HSE06 on r2SCAN+rVV10 geometries run on polar orthorhombic (Pca21) HfO2 with Lu on 6.25% of the cation sites and compensating vacancies on 1.56% of the O sites, in-plane cell vectors of the polar phase's (001) plane scaled by 0% biaxial strain, own orientation of lowest energy, one special quasi-random Hf30Lu2O63 cell (remark: not checked against measurements) finished: highest filled level relative to the polar Pca21 film's (aligned at the anions) = 0.00 eV, lowest empty level relative to the polar Pca21 film's (aligned at the anions) = 0.00 eV
HSE06-D3(BJ) on r2SCAN+rVV10 geometries run on one Br atom on free-standing monolayer h-BN with a four-atom hole (one N and its three neighbours) (remark: r2SCAN+rVV10 missed the one such barrier measured; bonds of the sheet break open; the top is no saddle, but the path's highest minimum; a trap on the path costs more to leave; only between two bound sites, not for getting free; leaving the opening costs more; partly strain, at r2SCAN+rVV10's lattice constant) finished: barrier to pass through the sheet from where it lands = 0.00 eV
DD-PBE0 on HSE06 geometries run on baddeleyite-type HfO2, W_Hf-La_Hf complex, q = 0, S = 1/2, approximately C1 symmetry finished: net spin on all the Hf atoms = 0.03 electrons, net spin on all the La atoms = 0.00 electrons, net spin on all the O atoms = 0.23 electrons, net spin on all the W atoms = 0.74 electrons
DD-PBE0 on HSE06 geometries run on diamond cubic Si, S_Si-Ge_Si complex, charge +1, spin 1/2, about C3v symmetry, nucleus: Si with 4 Si at 2.35 to 2.36 Å, 5.76 Å from the atom with the most spin, mean of 3 alike (remark: the isotropic part lacks core polarization) finished: isotropic ²⁹Si hyperfine coupling a = -26.2 MHz, axial ²⁹Si hyperfine coupling b (A∥ = a + 2b) = -1.40 MHz
RPBE//r2SCAN+rVV10 run on (111) crystal plane of beta-phase PbF2, as a surface, ligand transfer F* + SiHCl(CH3)2 → Cl* + SiHF(CH3)2, which hands Cl to a top Pb atom (originally bonded to 7 F), 1.35 nm^2 surface supercell (remark: not checked against measurements; may include a rearrangement of the surface; other bonds change too) finished: reaction energy (from the separated reactants to the separated products) = 0.49 eV, desorption energy of the gaseous product = 0.41 eV
HSE06 on r2SCAN geometries run on amorphous In-Ga-Zn oxide (In:Ga:Zn = 1:4:1), O atom (bonded to 2 In and 1 Ga; 3.24 Å from the defect) at interstitial H (charge -1; as H on metal; nearest metals Ga at 1.7 Å, Ga at 1.8 Å, Ga at 2.6 Å, Zn at 2.7 Å and In at 3.1 Å) (remark: such values missed their lab check; a learned potential made the glass; usually not the lowest form at this charge; the sign means little, as η is near 1) finished: quadrupole coupling C_Q of ¹⁷O = 5.79 MHz
HSE06 hybrid DFT run on N_S defect in a free-standing 1T-SnS2 monolayer (remark: a charge is only barely stable; such values missed their lab check) finished: transition level above valence band (+2/0) = 0.35 eV, transition level below conduction band (+2/0) = 2.17 eV, transition level relative to the vacuum level (+2/0) = -7.09 eV
r2SCAN meta-GGA run on amorphous In-Ga-Zn oxide (In:Ga:Zn = 2:3:1), O atom (bonded to 3 In and 1 Zn; 3.02 Å from the defect) at an O vacancy holding one H (charge +1; as H on metal; the missing O was bonded to 2 In and 2 Ga; nearest metals Ga at 1.9 Å, In at 2.3 Å, Ga at 2.5 Å, In at 2.8 Å and Ga at 3.6 Å) (remark: such values missed their lab check; a learned potential made the glass) finished: quadrupole coupling C_Q of ¹⁷O = -2.83 MHz, field-gradient asymmetry η = 0.14
HSE06 hybrid DFT run on α-CaF2, Se_F defect (remark: not checked against measurements) finished: emission width at 300 K (hole capture at charge -1) = 0.70 eV
r2SCAN meta-GGA run on hexagonal La2O3 (space group #164), Zr_La-Ge_La complex, charge state +2 finished: Bader charge of O (one atom 0.9 Å from the defect's centre) = -1.39 e, Bader charge of O (one atom 2.2 Å from the defect's centre) = -1.32 e, Bader charge of O (mean over 2 atoms 2.6 Å from the defect's centre) = -1.38 e, Bader charge of O (mean over 2 atoms 3.0 Å from the defect's centre, the lower in value of 2 sorts there) = -1.42 e, Bader charge of O (mean over 2 atoms 3.0 Å from the defect's centre, the higher in value of 2 sorts there) = -1.34 e, Bader charge of La (mean over 2 atoms 3.2 Å from the defect's centre) = 2.11 e
PBEsol on HSE06 geometries run on Ga1 In1 O4 Zn1 (space group #10), Rh_Ga defect, Ga and Zn ordered in rows, charge -1, spin 1/2, about Cs symmetry, nucleus: In with 6 O at 2.15 to 2.23 Å, 3.63 Å from the atom with the most spin, mean of 2 alike (remark: the isotropic part lacks core polarization) finished: isotropic ¹¹⁵In hyperfine coupling a = -24.2 MHz, axial ¹¹⁵In hyperfine coupling b (A∥ = a + 2b) = 0.36 MHz
r2SCAN meta-GGA run on amorphous ternary oxide containing indium and gallium in a mole ratio of 1 to 1, O atom (bonded to 1 In and 2 Ga; 3.51 Å from the defect) at an O vacancy with one H 2.6 Å away (charge -1; as H on metal; the missing O was bonded to 2 In and 1 Ga; the metals nearest to the vacant site are Ga at 1.6 Å, In at 1.9 Å, In at 2.0 Å, Ga at 3.6 Å and In at 3.7 Å) (remark: such values missed their lab check; a learned potential made the glass; metals trap two of the electrons, and in HSE06 such forms are almost never as stable as charge +1) finished: quadrupole coupling C_Q of ¹⁷O = 5.37 MHz, field-gradient asymmetry η = 0.36